Calculated properties

C (space group Fd-3m), Be on C's site next to O on C's site, charge -1, spin 1/2, about Cs symmetry by r2SCAN on HSE06 geometries => integrated spin density summed over all Be sites 0.00 electrons, integrated spin density summed over all C sites 0.91 electrons, integrated spin density summed over all O sites 0.09 electrons